DFT results

monoclinic In2V2O7 in Cm, (0 1 0) face, top layer In, then 2 O; r²SCAN+U; magnetization integrated within the sphere around each topmost V atom: 0.01 μB
monoclinic SrMn(SeO3)2 in P2_1/c, (0 0 1) face, top layer MnSeO, then a half-occupied layer of O, a half-occupied layer of O and O; r²SCAN+U; magnetization integrated within the sphere around each topmost Mn atom: 4.08 μB
PuSi in Pnma, (100) surface, ending in Pu over Si; r2SCAN meta-GGA; magnetization integrated within the sphere around each topmost Pu atom: 5.32 μB
monoclinic NiTeF2 in P2/c, (3 0 -1) face, top layer F, then NiTe; r²SCAN+rVV10; magnetization integrated within the sphere around each topmost Ni atom: 1.65 μB
triclinic CuB2S4O16 in P-1, (1 1 0) face, top layer O, then O, SO (out of SO2), O (out of SO2), O, B, S and 2 O; r2SCAN meta-GGA; magnetization integrated within the sphere around each topmost Cu atom: 0.69 μB
orthorhombic ScMoO4 in Pbcn, (0 1 1) face, top layer O, then O and 2 O; r²SCAN+U; magnetization integrated within the sphere around each topmost Mo atom: 0.43 μB
Sr3EuRhO6 in R-3c, (11-20) surface, ending in 2 Sr over 2 O; r2SCAN meta-GGA; magnetization integrated within the sphere around each topmost Eu atom: 6.03 μB
rhombohedral CoZrF6, (10-14) face, top layer a half-occupied layer of F, then a half-occupied layer of F and CoZrF2; r²SCAN+U; magnetization integrated within the sphere around each topmost Co atom: 2.56 μB
cubic Co2VSi in Fm-3m, (1 1 1) face, top layer a half-occupied layer of Si, then Co; r2SCAN meta-GGA; magnetization integrated within the sphere around each topmost V atom: 0.39 μB
tetragonal EuSi2 in I4_1/amd, (1 0 1) face, top layer Eu, then Si; r2SCAN meta-GGA; magnetization integrated within the sphere around each topmost Eu atom: 6.81 μB
tetragonal TbCo4B4 in P4_2/nmc, (1 0 1) face, top layer a half-occupied layer of Tb2B2, then Co, Co2B3, Co, Co, Co2B3, Co, Tb2B2 and Co; r2SCAN meta-GGA (remark: 4f moments left out); magnetization integrated within the sphere around each topmost Co atom: 0.93 μB
monoclinic Rb2NaMnO4 in P2_1/m, (0 1 0) face, top layer O, then Rb2NaMnO2; r²SCAN+U; magnetization integrated within the sphere around each topmost Mn atom: 1.54 μB
D03 Fe3Co, (1 1 0) face, top layer Fe3Co, then Fe3Co; r2SCAN meta-GGA; magnetization integrated within the sphere around each topmost Fe atom: 2.99 μB; magnetization integrated within the sphere around each topmost Co atom: 1.95 μB
hexagonal CoSn in P6/mmm, (10-10) face, top layer a half-occupied layer of CoSn, then Sn; r2SCAN meta-GGA; magnetization integrated within the sphere around each topmost Co atom: 1.29 μB
CeYbS3 in Cmcm, (100) surface, ending in CeYbS3 over CeYbS3; r2SCAN meta-GGA; magnetization integrated within the sphere around each topmost Ce atom: 0.70 μB; magnetization integrated within the sphere around each topmost Yb atom: 0.53 μB
trigonal U2N2Se in P-3m1, (10-10) face, top layer a half-occupied layer of Se, then UN; r2SCAN meta-GGA; magnetization integrated within the sphere around each topmost U atom: 1.52 μB